Simulation summary

crystal & system & method & remark & isotropic part of the ¹²¹Sb hyperfine tensor [MHz] & axial hyperfine parameter b of ¹²¹Sb (A∥ = A$_{iso}$ + 2b) [MHz] \\
\hline
AlN & Sb at the N position (SbN), charge +3, spin 3/2, about C3v symmetry, nucleus: Sb with 4 Al at 2.54 to 2.55 Å, part of the defect and with the most spin & PBEsol on HSE06 geometries & the ground state is unsure; the isotropic part lacks core polarization; in a test radical the isotropic part was over 25% off the all-electron value & 150 & -8.54 \\